Q: What does BLYP give for SrCu2Te2 (I4/mmm) (remark: without LO-TO splitting)?
A: The highest zone-center phonon is 124 cm⁻¹.

Task: estimate the PBEsol result for ordered Zr0.5Hf0.5N (#59) (remark: without LO-TO splitting).
Answer: highest zone-center phonon 535 cm⁻¹

Q: What does HISS give for CoNiCu (#99)?
A: The magnetic moment is 0.96 μB per atom.

Task: estimate the r2SCAN result for Pt4Ta3Nb (I4/mmm) (remark: without LO-TO splitting).
Answer: highest zone-center phonon 233 cm⁻¹